MACE-MPA-0 (machine-learned potential) gives orthorhombic ordered Ga0.75In0.25N (Pmmm) a volume of 11 A^3/atom.
PBEsol predicts that monoclinic Li1 O6 Sc1 Zr2 (C2/m) has a theoretical density of 3.822 g/cm^3, a mean nearest-neighbour (NN) spacing of 2.006 Å, a lattice parameter a of 18.17 Å, a lattice parameter b of 3.333 Å, a c lattice constant of 12.42 Å and a lattice angle β of the conventional cell of 130.2 °.